With GGA-PBEsol, we obtain for a 2-atom Ag cluster on α-cristobalite SiO2(101) with 2.4 OSiMe3 and 2.4 OH per nm² (lowest form found, unreacted with the surface) (remark: the same calculation in r2SCAN+rVV10 missed its lab check; may include a change of the surface itself; an atom lies within the surface; the flat form isn't level) an energy per atom relative to the bulk metal of 1.80 eV and an average binding energy per atom of the supported cluster, free-atom reference (positive = bound) of 1.29 eV.